{"compound": "Ge3C", "space_group": "P3m1, trigonal", "method": "r2SCAN", "density of states within about 0.2 eV of the Fermi level [states/eV per atom]": 0.134}
{"compound": "TaWCo4", "space_group": "F-43m", "system": "spins alternating (001) planes", "method": "PW91", "net magnetic moment [μB/atom]": 0.00}